formula; symmetry; theory; remark; mixing enthalpy with respect to P-3m1 EuZn₂P₂ and P-3m1 EuZn₂As₂ [meV atom⁻¹]
As₄Eu₃P₂Zn₆; C2/m; DFT (r2SCAN); doubtful: it includes the strain energy of another functional's geometry; 2.634